Computed values

At the r²SCAN level, K2Ge2O5 in R3 shows an optical dielectric constant calculated with r2SCAN of 2.76. At the r2SCAN+rVV10 level, PbC6ClF in P1, #1 shows a crystal density of 4.40 g cm⁻³, an energy above the lowest-energy combination of other phases of 79 meV/atom, a cohesion energy of 6.35 eV per atom and a D(EF) of 0.00 per eV per atom. According to r²SCAN, LaP5 in P2_1/m, #11 has a crystal density of 3.67 g cm⁻³, an energy above the lowest-energy combination of other phases of -14 meV/atom and a cohesion energy of 4.17 eV per atom. At the r²SCAN level, ScMnP in P-62m, #189 shows a site magnetic moment (max.) of 3.29 μB, a Js of 0.73 T, a modulus of the electron spin polarization P(EF) of 64 % and an energy advantage of parallel spin alignment over the best alternative arrangement of 43 meV per magnetic atom. At the r²SCAN level, BaLa4ON4 in Imm2, #44 shows a magnetic moment per atom of 0.0 μB per atom. According to r²SCAN, K2MgCdBr6 in P21/m has a crystal density of 3.90 g cm⁻³, an energy above the lowest-energy combination of other phases of 1 meV/atom and a cohesion energy of 2.89 eV per atom. According to LDA, TaCoP in Pnma, #62 has a R(58.4 nm) from TDDFT of 37.7 %, a R(30.4 nm) from TDDFT of 1.75 %, an inverse absorption coefficient α⁻¹ at 58.4 nm from time-dependent density functional theory of 7.1 nm and an inverse absorption coefficient α⁻¹ at 30.4 nm from time-dependent density functional theory of 9.5 nm. At the vdW-DF3-opt2 level, OsTeS in P2_13, #198 shows a cell volume per atom of 19 Å³ per atom.